Simulation summary

W on Hf's site near the interface of amorphous HfO2 on amorphous SiO2, 0.3 Å into the amorphous HfO2 from interface 2, at a site bonded to 7 O | HSE06 (remark: one site in one model; not converged with the cell's size; this method missed its lab check) | thermodynamic transition level ε(+2/+1) relative to the valence band maximum of amorphous HfO2: 2.57 eV | CTL (+2/+1) depth below the a-HfO2 CBM: 2.99 eV | thermodynamic transition level ε(+2/+1) relative to the valence band maximum of amorphous SiO2: 3.03 eV | CTL (+2/+1) depth below the a-SiO2 CBM: 4.44 eV | thermodynamic transition level ε(+1/0) relative to the valence band maximum of amorphous HfO2: 3.24 eV | CTL (+1/0) depth below the a-HfO2 CBM: 2.31 eV
an O vacancy near the interface of amorphous HfO2 on amorphous Al2O3, 4.1 Å into the amorphous HfO2 from interface 1, at a site bonded to 3 Hf | HSE06 (remark: one site in one model; the glass itself may hold the carrier; this method missed its lab check) | thermodynamic transition level ε(0/-1) relative to the valence band maximum of amorphous HfO2: 4.95 eV | CTL (0/-1) depth below the a-HfO2 CBM: 0.60 eV | thermodynamic transition level ε(0/-1) relative to the valence band maximum of amorphous Al2O3: 5.12 eV | CTL (0/-1) depth below the a-Al2O3 CBM: 0.32 eV | thermodynamic transition level ε(-1/-2) relative to the valence band maximum of amorphous HfO2: 5.09 eV | CTL (-1/-2) depth below the a-HfO2 CBM: 0.46 eV